Calculated properties

We ran r2SCAN with semicore states on a Ga atom (bonded to 4 O at 1.80 to 1.92 Å) (the lower in coupling of 2 such) in InGaZnO4 (amorphous, quench rate = 270 K/ps) (defect-free, quenched sample 2) (remark: such values missed their lab check; a learned potential made the glass) and found that its C_Q(⁷¹Ga) is -23.4 MHz.

When the reaction Ti(N(CH3)2)* → Ti* + N(CH3)2* on Si/Ti-terminated Ti5Si3(0001) is calculated with r2SCAN+rVV10//rev-vdW-DF2 (remark: the same calculation in rev-vdW-DF2 missed its lab check; run without spin, with rev-vdW-DF2's change with spin added; the program warned about an electronic state), the forward barrier E_a,fwd, referenced to the adsorbed reactant is 0.71 eV.

When a Cu substitutional on Al (Cu_{Al}) in Ni2Al3 (space group P-3m1) (the 1a Al site) is calculated with GGA-PBEsol (remark: not checked against measurements), the relative formation energy of Cu (most stable site = 0) under extreme Ni-rich conditions, at which a native defect forms at no energy cost is 0.93 eV, the relative formation energy of Cu (most stable site = 0) under extreme Al-rich conditions, at which a native defect forms at no energy cost is 2.33 eV and the E_f − E_f,min for Cu sites at mid-range chemical potentials is 1.56 eV.

When Ca/Hf co-substituted wurtzite AlN with cation-site fractions of 4.17% Ca and 4.17% Hf (stress-free, one quasi-random Al44Ca2Hf2N48 cell, uniform polarization reversal through the layered hexagonal structure) is calculated with LDA (remark: not checked against measurements), the energy barrier for polarization reversal is 166.2 meV per formula unit, the end-point energy difference of the switching path (final minus initial) at fixed dopant arrangement is 6.5 meV per formula unit and the spontaneous polarization P_s (half the switched charge along c) is 129.5 μC/cm².